Simulation summary

DFT-r2SCAN run on CaYS2 (P4/mmm), (110) surface, 11.0 Å film (remark: doubtful) finished: E_vac − E_F = 1.9 eV
DFT-PBEsol run on (110)-oriented AgInSn surface (F-43m, no. 216), d_slab = 4.7 Å finished: E_vac − E_F = 4.3 eV
WC run on (100)-oriented SrZnRhSn2 surface (P4/nmm, no. 129), d_slab = 6.9 Å finished: E_vac − E_F = 3.8 eV
DFT (LDA) run on (110)-oriented ZrCuGa surface (F-43m, no. 216), d_slab = 8.4 Å finished: E_vac − E_F = 4.1 eV